GGA-PBE run on Eu2HfZrO6 (No. 225) finished: magnetization M = 1.40 μ_B/atom
r²SCAN run on LiFeAs (No. 186) finished: magnetization M = 0.00 μ_B/atom
HSEsol run on Ba5Ta4S15 (No. 166) finished: magnetization M = 0.00 μ_B/atom
GGA-PBE run on CaSe2 (No. 205) finished: magnetization M = 0.00 μ_B/atom
r²SCAN run on ReGaSi (No. 107) finished: magnetization M = 0.00 μ_B/atom
r²SCAN run on ThNi2H6 (No. 191) finished: magnetization M = 0.00 μ_B/atom
r²SCAN run on Mg4ZnO5 (I4/m) finished: magnetization M = 0.00 μ_B/atom
r²SCAN run on Fe4HgSb12 (No. 204) finished: magnetization M = 0.00 μ_B/atom
GGA-PBE run on KLi5O3 (No. 51) finished: magnetization M = 0.00 μ_B/atom
r²SCAN run on ZrFe2Ir5 (No. 139) finished: magnetization M = 0.00 μ_B/atom
r²SCAN run on RbOH (P212121) finished: magnetization M = 0.00 μ_B/atom
r²SCAN+rVV10 run on MnSb2 (No. 96) finished: magnetization M = 0.00 μ_B/atom
PBE0 run on CsRb2F6 (Immm) finished: magnetization M = 0.00 μ_B/atom
GGA-PBE run on LaHgAsO (No. 129) finished: magnetization M = 0.00 μ_B/atom
r²SCAN+rVV10 run on Fr5I3BrCl (No. 160) finished: magnetization M = 0.00 μ_B/atom
r²SCAN run on CoFe5O8 (No. 166) finished: magnetization M = 0.50 μ_B/atom
GGA-PBE run on Cr6SiS (No. 200) finished: magnetization M = 0.00 μ_B/atom
r²SCAN run on Ce3Co8P6 (No. 38) (remark: the magnetic order is undecided) finished: magnetization M = 0.21 μ_B/atom
r²SCAN run on RbCuMnF6 (P-1) (remark: the magnetic order is undecided) finished: magnetization M = 0.00 μ_B/atom
r²SCAN run on TlCuW2O8 (No. 3) finished: magnetization M = 0.00 μ_B/atom
r²SCAN+rVV10 run on PtAl2Cl2 (No. 164) finished: magnetization M = 0.00 μ_B/atom
GGA-PBE run on CrVN2 (P-6m2) finished: magnetization M = 0.00 μ_B/atom
r²SCAN run on KPt4Si4 (No. 87) finished: magnetization M = 0.00 μ_B/atom
r²SCAN run on TmInF6 (P-6) (remark: 4f moments left out) finished: magnetization M = 0.00 μ_B/atom